{"formula": "rhombohedral Gd2Fe17", "xc": "DFT (r2SCAN)", "bare Drude plasma energy [eV]": 3.27, "lowest plasmon energy [eV]": 8.69, "negative of the ratio of the real to the imaginary part of the permittivity at 633 nm": 0.03, "solar energy absorption of an opaque layer [%]": 41, "luminous transmittance of a 10 nm thick film [%]": 23, "width of the photon-energy range with hyperbolic dispersion [eV]": 0.00}
{"formula": "Sc2Au8Al", "sg": "#71", "xc": "DFT (r2SCAN)", "calculated band gap E_g [eV]": 0.00}